Simulation summary

harmonic transition-state theory on rev-vdW-DF2 gives H2O(ad) + O(ad) → 2 OH(ad) on (10-15)-oriented Ru (remark: this method missed its lab check on barriers; the barrier may be too low, as DFT didn't follow the whole path) a log10 of the forward rate constant in s⁻¹ (200 °C, per site at unit coverages) of 7.6, a log10 of the forward rate constant in s⁻¹ (300 °C, per site at unit coverages) of 8.2, a log10 of the forward rate constant in s⁻¹ (400 °C, per site at unit coverages) of 8.7 and a log10 of the backward rate constant in s⁻¹ (300 °C, per site at unit coverages) of 5.0. harmonic transition-state theory on rev-vdW-DF2 gives the reaction cyclo[CH(O)CHCHCHCH]* → (Cp)* + O* on Rh(111) precovered with 9.9 O per nm² (1.01 nm² cell) (remark: this method missed its lab check on clean surfaces' barriers; the layer rearranges into a higher form than its reference, and a lower one may exist; the search may have missed a lower arrangement of the layer) a log10 of the forward rate constant in s⁻¹ (200 °C) of 1.4, a log10 of the forward rate constant in s⁻¹ (300 °C) of 3.6, a log10 of the forward rate constant in s⁻¹ (400 °C) of 5.1 and a log10 of the backward rate constant in s⁻¹ (300 °C, per site at unit coverages) of 1.1. harmonic transition-state theory on rev-vdW-DF2 predicts that the reaction Mo(CH2CHCH2)Cp(CO)2* → Mo(cyclo[CCHCHCHCH])(CH2CHCH2)(CO)2* + H* on Mo(110) precovered with 11.4 H per nm² (1.75 nm² cell) (remark: this method missed its lab check on clean surfaces' barriers; an adsorbed state may be short-lived; may be too fast, as any rise to the separated fragments isn't counted) has a log10 of the forward rate constant in s⁻¹ (200 °C) of -4.8, a log10 of the forward rate constant in s⁻¹ (300 °C) of -1.7 and a log10 of the forward rate constant in s⁻¹ (400 °C) of 0.4. harmonic transition-state theory on rev-vdW-DF2 gives SiHBr* dissociation to SiH* and Br* on C54-phase TiSi2(131) with mixed Si/Ti termination (indexed with a < b < c) (remark: this method missed its lab check on barriers) a log10 of the forward rate constant in s⁻¹ (200 °C) of 12.2, a log10 of the forward rate constant in s⁻¹ (300 °C) of 12.3, a log10 of the forward rate constant in s⁻¹ (400 °C) of 12.3 and a log10 of the backward rate constant in s⁻¹ (300 °C, per site at unit coverages) of 6.4. harmonic transition-state theory on rev-vdW-DF2 gives SiC* → C* + Si* on Ir(111) (remark: this method missed its lab check on barriers) a log10 of the forward rate constant in s⁻¹ (200 °C) of 10.3, a log10 of the forward rate constant in s⁻¹ (300 °C) of 10.6, a log10 of the forward rate constant in s⁻¹ (400 °C) of 10.9 and a log10 of the backward rate constant in s⁻¹ (300 °C, per site at unit coverages) of 6.2. harmonic transition-state theory on rev-vdW-DF2 gives the surface reaction CH2CH(ads) → C2H2(ads) + H(ads) on the Mo/N-terminated (001) plane of β-Mo2N (remark: this method missed its lab check on barriers) a log10 of the forward rate constant in s⁻¹ (200 °C) of 9.8, a log10 of the forward rate constant in s⁻¹ (300 °C) of 10.4, a log10 of the forward rate constant in s⁻¹ (400 °C) of 10.8 and a log10 of the backward rate constant in s⁻¹ (300 °C, per site at unit coverages) of 8.8. harmonic transition-state theory on optB88-vdW//rev-vdW-DF2 gives the reaction AlCpI2* → AlI2* + (Cp)* on Al/Ni-terminated NiAl(110) (remark: the same calculation in rev-vdW-DF2 missed its lab check on barriers) a log10 of the forward rate constant in s⁻¹ (200 °C) of 7.1, a log10 of the forward rate constant in s⁻¹ (300 °C) of 7.8, a log10 of the forward rate constant in s⁻¹ (400 °C) of 8.3, a log10 of the backward rate constant in s⁻¹ (300 °C, per site at unit coverages) of 10.1 and a log10 of the reaction probability per collision from the gas (300 °C) of 0.0. harmonic transition-state theory on r2SCAN+rVV10//rev-vdW-DF2 predicts that the reaction Al(C2H5)(acac)* → Al(acac)* + C2H5* on Al/Ir-terminated IrAl(110) (acac: acetylacetonate) (remark: the same calculation in rev-vdW-DF2 missed its lab check on barriers) has a log10 of the forward rate constant in s⁻¹ (200 °C) of 5.5, a log10 of the forward rate constant in s⁻¹ (300 °C) of 7.2, a log10 of the forward rate constant in s⁻¹ (400 °C) of 8.4 and a log10 of the backward rate constant in s⁻¹ (300 °C, per site at unit coverages) of 6.4. harmonic transition-state theory on optB88-vdW//rev-vdW-DF2 predicts that the reaction SiF* + H* → HF* + Si* on Si-terminated MnP-type RhSi(011) (axes b < a < c) (remark: the same calculation in rev-vdW-DF2 missed its lab check on barriers) has a log10 of the forward rate constant in s⁻¹ (200 °C, per site at unit coverages) of -6.6, a log10 of the forward rate constant in s⁻¹ (300 °C, per site at unit coverages) of -3.1, a log10 of the forward rate constant in s⁻¹ (400 °C, per site at unit coverages) of -0.7 and a log10 of the backward rate constant in s⁻¹ (300 °C, per site at unit coverages) of 7.2.